First-principles data

[DFT-r2SCAN] BaOs2P2(103) surface (I4/mmm, No. 139), top layer Os, then P: Δz of surface Os (positive away from the slab center) = -0.18 angstrom